Simulation summary

| formula | space group | case | theory | remark | result |
|---|---|---|---|---|---|
| Ti on free-standing pristine 1L h-BN under +2% biaxial strain (tensile) | - | - | rev-vdW-DF2 on r²SCAN+rVV10 geometries | the same calculation in r2SCAN+rVV10 missed its lab check | binding energy (at its deepest site, against the free atom, positive if bound) 1.01 eV; energy relative to the free atom (at the transition state for passing through) 3.57 eV |
| gaseous RuCl2Br | - | name: bromodichlororuthenium | ωB97M-V//ωB97X-D3(BJ) | not checked against measurements | vertical ionization energy 9.70 eV; vertical electron affinity 3.10 eV; adiabatic electron affinity 3.85 eV; anion vertical detachment energy 4.40 eV |
| clean TiN(100) | - | W(CO)6 adsorbed on a full inhibitor layer of butanethiol (bound by BuSH → C4H9S* + ½ H2; 5.6 per nm²), 1.78 nm² cell, gas at 10 Pa | transition-state theory on r²SCAN+rVV10 | not checked against measurements; its electronic state is in doubt; the reference layer relaxed to a lower form; with estimated vibrations | log10 of the equilibrium fractional coverage by the intact molecule, ignoring reactions (250 °C) -10.5 |
| HfZrO4 | Pc | missing O atom complexed with N on the O site, an ordered alloy, in its lowest form at each charge | DD-r²SCAN | not checked against measurements | relaxation volume (charge -1, Fermi level at the valence band top) 0.8 Å³; relaxation volume (charge -1, Fermi level at the conduction band bottom) -1.4 Å³; slope of the formation energy with tensile biaxial strain in the (001) plane (charge -1, Fermi level at the valence band top) -38 meV/%; slope of the formation energy with tensile strain under uniaxial stress along [100] (charge -1, Fermi level at the valence band top) 20 meV/% |
| gas-phase reaction Nb3F15 → 3 NbF5 | - | - | optB88-vdW//PBE0-D3(BJ) | not checked against measurements | dissociation enthalpy at 298 K 161.3 kJ/mol |
| amorphous Ga-Zn oxide (Ga:Zn = 5:1) | - | O atom (bonded to 2 Ga and 1 Zn at 1.84 to 2.08 Å), defect-free, quenched sample 2 | r²SCAN with semicore states | such values missed their lab check; a learned potential made the glass | quadrupole coupling C_Q of ¹⁷O 3.48 MHz |
| gaseous InMe(NH2)2 | - | name: diamido(methyl)indium | PBE0-D3(BJ)//ωB97X-D3(BJ) | not checked against measurements | vertical ionization energy 8.35 eV; adiabatic electron affinity 0.32 eV; anion vertical detachment energy 1.05 eV |
| O at an interstitial site in amorphous In-Zn oxide (In:Zn = 2:1 at. ratio) | - | at a site where it rests at charge 0 as a peroxide ion, with O bonded to In at 2.22 Å, In at 2.25 Å, and O bonded to In at 2.22 Å, In at 2.31 Å, Zn at 2.40 Å | HSE06 | a learned potential made the glass; not checked against measurements, and a related check on crystals missed; the RPA puts such levels lower in energy; one site in one model | transition level below conduction band (0/-2) 0.57 eV |